compound & symmetry & method & average bond length from Si to its 3 closest atoms [angstrom] & average bond length from Ge to its 3 closest atoms [angstrom] \\
\hline
monoclinic C$_7$Ge$_4$Si & #8 & DFT-r2SCAN & 2.542 & 1.990 \\